First-principles data

gaseous PH(NEt2)2⁺, doublet, cation of: bis(diethylamino)phosphine | ωB97X-D3(BJ) | center–ligand internuclear distance R(P–H) 1.415 Å | distance from the P centre to the nearest ligand N atom 1.618 Å | max. central atom-ligand distance d(P-N) 1.657 Å | minimum bond angle θ(H–P–N) 99 ° | maximum H–P–N valence angle 111 ° | nitrogen–phosphorus–nitrogen angle 111 °
reactant complex of the gas-phase oxidative addition RhCp + PH3 → RhH(PH2)Cp, triplet | ωB97X-D3(BJ) | distance between the P and H atoms whose bond is broken in the reaction 1.41 Å | P-H MBO (bond broken on reaction) 0.94 | Rh–P distance (bond formed in the reaction) 2.25 Å | Mayer bond order of the Rh–P bond formed in the reaction 0.87 | Rh–H distance (bond formed in the reaction) 3.14 Å | Mayer bond order of the Rh–H bond formed in the reaction 0.00
initial complex formed between RhCl(CO) and PH3 in the gas phase before the oxidative-addition step that yields RhH(PH2)Cl(CO), triplet | ωB97X-D3(BJ) | distance between the P and H atoms whose bond is broken in the reaction 1.41 Å | P-H MBO (bond broken on reaction) 0.96 | Rh–P distance (bond formed in the reaction) 2.37 Å | Mayer bond order of the Rh–P bond formed in the reaction 0.70 | Rh–H distance (bond formed in the reaction) 3.22 Å | Mayer bond order of the Rh–H bond formed in the reaction 0.00